Calculated properties

We ran transition-state theory on HSE06-D3(BJ)//r2SCAN+rVV10 on the reaction O-H* + Ru(EtCp)2 → O-Ru(EtCp)* + EtCpH (Ru(EtCp)2 = bis(ethylcyclopentadienyl)ruthenium) at a full inhibitor layer of trimethoxy(phenyl)silane (bound by SiPh(OMe)3 + H* → SiC8H11O2* + CH4O; 2.1 per nm²), less one molecule per cell, on non-crystalline SiO<sub>2</sub> with 4.1 surface OH groups per square nanometer (1.45 nm² cell, gas at 10 Pa) (remark: not checked against measurements; one patch of a glass that a learned potential made; the product can fall back, so it assumes a further step that takes 1 s; the reference layer relaxed to a lower form; the slab has a lower form; with estimated vibrations) and found that its log10 of the net rate per site in s⁻¹, ignoring competing reactions (150 °C) is -20.5, its log10 of the net rate per site in s⁻¹, ignoring competing reactions (250 °C) is -16.0 and its log10 of the net rate per site in s⁻¹, ignoring competing reactions (350 °C) is -12.7.

When the reaction Ge-H* + SiCl4 → Ge-Cl* + SiHCl3 on Ge(100)-(2×1):H with one H per dimer atom (1.28 nm² cell, gas at 10 Pa) is calculated with transition-state theory on ωB97M-V//r2SCAN+rVV10 (remark: r2SCAN+rVV10 missed its lab check on sticking probabilities), the log10 of the net rate per site in s⁻¹, ignoring competing reactions (150 °C) is -15.3, the log10 of the net rate per site in s⁻¹, ignoring competing reactions (250 °C) is -12.3, the log10 of the net rate per site in s⁻¹, ignoring competing reactions (350 °C) is -10.2 and the log10 of the net rate per site in s⁻¹, ignoring competing reactions (450 °C) is -8.7.

We ran transition-state theory on r2SCAN+rVV10 on the reaction Ru(tmm)(CO)3 → Ru(tmm)(CO)2* + CO (Ru(tmm)(CO)3 = tricarbonyl(trimethylenemethane)ruthenium) at a full inhibitor layer of pyridine (bound by pyridine → pyridine*; 1.9 per nm²) on amorphous RuO<sub>2</sub> film on Ru(0001) bearing 3.8 OH/nm² (model of the native oxide on Ru) (1.57 nm² cell, gas at 10 Pa) (remark: not checked against measurements; from a constrained structure, not a true saddle; one patch of a glass that a learned potential made; the reference layer relaxed to a lower form; the true top may be higher; with estimated vibrations) and found that its log10 of the net rate per site in s⁻¹, ignoring competing reactions (150 °C) is -6.4, its log10 of the net rate per site in s⁻¹, ignoring competing reactions (250 °C) is -5.3 and its log10 of the net rate per site in s⁻¹, ignoring competing reactions (350 °C) is -4.6.

When the reaction Ru(tmm)(CO)3 → C7H5O3Ru* + H* (by C-H scission; Ru(tmm)(CO)3 = tricarbonyl(trimethylenemethane)ruthenium) at a full inhibitor layer of (dimethylamino)trimethylsilane (bound by SiMe3(NMe2) → SiC5H14N* + ½ H2; 1.9 per nm²), less one molecule per cell, on bare iridium(111) (1.59 nm² cell, gas at 10 Pa) is calculated with transition-state theory on optB88-vdW//r2SCAN+rVV10 (remark: not checked against measurements; other bonds change too; with estimated vibrations), the log10 of the net rate per site in s⁻¹, ignoring competing reactions (150 °C) is 4.2, the log10 of the net rate per site in s⁻¹, ignoring competing reactions (250 °C) is 4.2 and the log10 of the net rate per site in s⁻¹, ignoring competing reactions (350 °C) is 4.1.

We ran transition-state theory on optB88-vdW//r2SCAN+rVV10 on the reaction Ru(tmm)(CO)3 → Ru(tmm)(CO)2* + CO* (Ru(tmm)(CO)3 = tricarbonyl(trimethylenemethane)ruthenium) at a full inhibitor layer of acetylacetone (enol) (bound by Hacac → C5H7O2* + ½ H2; 2.7 per nm²), less one molecule per cell, on bare copper(111) (1.48 nm² cell, gas at 10 Pa) (remark: not checked against measurements; an unconfirmed saddle; the inhibitors move aside, over an unknown barrier; the product can fall back, so it assumes a further step that takes 1 s; with estimated vibrations) and found that its log10 of the net rate per site in s⁻¹, ignoring competing reactions (150 °C) is -1.1.

We ran transition-state theory on HSE06-D3(BJ)//r2SCAN+rVV10 on the reaction [C6H5N]H* + InCp → [C6H5N]In* + CpH (InCp = (cyclopentadienyl)indium) at a full inhibitor layer of aniline (bound by aniline + OH* → C6H6N* + H2O; 4.5 per nm²) on amorphous Al2O3 with 7.2 OH per nm² (1.11 nm² cell, gas at 10 Pa) (remark: not checked against measurements; from a constrained structure, not a true saddle; one patch of a glass that a learned potential made; the final products' energy is unknown; the slab has a lower form; with estimated vibrations) and found that its log10 of the net rate per site in s⁻¹, ignoring competing reactions (150 °C) is -40.3, its log10 of the net rate per site in s⁻¹, ignoring competing reactions (250 °C) is -32.6 and its log10 of the net rate per site in s⁻¹, ignoring competing reactions (350 °C) is -27.3.

When the reaction [C3H7O]* + Hf(NMe2)4 → NMe2* + [C3H7O]Hf(NMe2)3 (Hf(NMe2)4 = tetrakis(dimethylamido)hafnium) at a full inhibitor layer of isopropanol (bound by iPrOH + OH* → C3H7O* + H2O; 5.0 per nm²) on non-crystalline HfO<sub>2</sub> with 6.7 surface OH groups per square nanometer (1.19 nm² cell, gas at 10 Pa) is calculated with transition-state theory on optB88-vdW//r2SCAN+rVV10 (remark: not checked against measurements; from a constrained structure, not a true saddle; one patch of a glass that a learned potential made; the separated products may be too high; the top may be a constrained point on the way into the layer; with estimated vibrations), the log10 of the net rate per site in s⁻¹, ignoring competing reactions (150 °C) is -28.7, the log10 of the net rate per site in s⁻¹, ignoring competing reactions (250 °C) is -24.7 and the log10 of the net rate per site in s⁻¹, ignoring competing reactions (350 °C) is -21.9.

We ran transition-state theory on rev-vdW-DF2//r2SCAN+rVV10 on the reaction Si-H* + Ru(tmm)(CO)3 → Si-Ru(CO)3(tmm·H)* (Ru(tmm)(CO)3 = tricarbonyl(trimethylenemethane)ruthenium) on (0001) surface of β-Si<sub>3</sub>N<sub>4</sub> bearing 6.0 Si-H bonds and 6.0 NH groups per square nanometer (1.50 nm² cell, gas at 10 Pa) (remark: this method missed its lab check on sticking probabilities; from a constrained structure, not a true saddle; the product can fall back, so it assumes a further step that takes 1 s; with estimated vibrations) and found that its log10 of the net rate per site in s⁻¹, ignoring competing reactions (150 °C) is -19.9, its log10 of the net rate per site in s⁻¹, ignoring competing reactions (250 °C) is -18.8, its log10 of the net rate per site in s⁻¹, ignoring competing reactions (350 °C) is -18.2 and its log10 of the net rate per site in s⁻¹, ignoring competing reactions (450 °C) is -17.7.

When the reaction RuCpEt(CO)2 → Ru(C5H5)(CO)2* + Et* (RuCpEt(CO)2 = dicarbonyl(cyclopentadienyl)(ethyl)ruthenium) at a full inhibitor layer of butanethiol (bound by BuSH → C4H9S* + ½ H2; 5.6 per nm²), less one molecule per cell, on bare TiN(100) (1.78 nm² cell, gas at 10 Pa) is calculated with transition-state theory on r2SCAN+rVV10 (remark: not checked against measurements; from a constrained structure, not a true saddle; its electronic state is in doubt; the final products' energy is unknown; the inhibitors move aside, over an unknown barrier; the reference layer relaxed to a lower form; with estimated vibrations), the log10 of the net rate per site in s⁻¹, ignoring competing reactions (150 °C) is -40.9, the log10 of the net rate per site in s⁻¹, ignoring competing reactions (250 °C) is -33.2 and the log10 of the net rate per site in s⁻¹, ignoring competing reactions (350 °C) is -27.9.

We ran transition-state theory on optB88-vdW//r2SCAN+rVV10 on the reaction [C6H5O]* + Hf(NMe2)4 → NMe2* + [C6H5O]Hf(NMe2)3* (Hf(NMe2)4 = tetrakis(dimethylamido)hafnium) at a full inhibitor layer of phenol (bound by phenol → C6H5O* + ½ H2; 2.5 per nm²), less one molecule per cell, on bare Ru(0001) (1.57 nm² cell, gas at 10 Pa) (remark: not checked against measurements; an unconfirmed saddle; with estimated vibrations) and found that its log10 of the net rate per site in s⁻¹, ignoring competing reactions (150 °C) is -3.8, its log10 of the net rate per site in s⁻¹, ignoring competing reactions (250 °C) is -4.4 and its log10 of the net rate per site in s⁻¹, ignoring competing reactions (350 °C) is -4.7.

When the reaction O-H* + Ru(tmm)(CO)3 → O-Ru(CO)3(tmm·H)* (Ru(tmm)(CO)3 = tricarbonyl(trimethylenemethane)ruthenium) at a full inhibitor layer of aniline (bound by aniline + OH* → C6H6N* + H2O; 3.6 per nm²), less one molecule per cell, on OH-terminated wz-CoO(0001), 5.7 bridge-bonded OH per nm², a model for cobalt's native oxide (1.40 nm² cell, gas at 10 Pa) is calculated with transition-state theory on r2SCAN+rVV10 (remark: not checked against measurements; a higher saddle may lie on the way; an unconfirmed saddle; other bonds change too; the product can fall back, so it assumes a further step that takes 1 s; with estimated vibrations), the log10 of the net rate per site in s⁻¹, ignoring competing reactions (150 °C) is -12.8, the log10 of the net rate per site in s⁻¹, ignoring competing reactions (250 °C) is -13.0 and the log10 of the net rate per site in s⁻¹, ignoring competing reactions (350 °C) is -13.1.

When the reaction WF6 → WF5* + F* at a full inhibitor layer of bis(dimethylamino)dimethylsilane (bound by SiMe2(NMe2)2 → SiC4H12N* + C2H6N*; 1.3 per nm²), less one molecule per cell, on bare tungsten(110) (1.48 nm² cell, gas at 10 Pa) is calculated with transition-state theory on optB88-vdW//r2SCAN+rVV10 (remark: not checked against measurements; other bonds change too; with estimated vibrations), the log10 of the net rate per site in s⁻¹, ignoring competing reactions (250 °C) is 4.1, the log10 of the net rate per site in s⁻¹, ignoring competing reactions (400 °C) is 4.1 and the log10 of the net rate per site in s⁻¹, ignoring competing reactions (550 °C) is 4.0.